ReBrCl3 (space group Pbca, orthorhombic); r2SCAN+rVV10; enthalpy of formation -0.76 eV per atom
Sr8ON4 (space group F-43m); r2SCAN+rVV10; bulk modulus B0 46 GPa
Sc2B4O9 (space group Pc, monoclinic), no spin; r²SCAN; enthalpy of formation -2.93 eV per atom
Bi (space group R-3c); PBEsol; enthalpy of formation 0.04 eV per atom
W2MnB2 (space group Cmmm, orthorhombic); r²SCAN; enthalpy of formation -0.35 eV per atom
La3Sc7Ge8 (space group P-1), no spin; r²SCAN; density ρ 5.47 g/cm^3; energy of cohesion 4.90 eV per atom; N(EF) 0.535 per eV per atom
Zr3Pt4Sb4 (space group I-42m, tetragonal); r²SCAN; volume 23.2 Å3/atom
trirutile-type nickel tantalate; r²SCAN; enthalpy of formation -2.69 eV per atom